DFT results

Ag2GdIn in Fm-3m, +6.75% shear strain between [110] and [001] | DFT-PBEsol | density of states within about 0.2 eV of the Fermi level: 0.426 states/eV per atom | mean Fermi velocity: 5.989 10⁵ m/s | spin polarisation near the Fermi level: -22.68 % | largest spin moment on one atom: 7.010 μB | energy relative to the unstrained cell: 12.92 meV/atom | shear stress: 2.963 GPa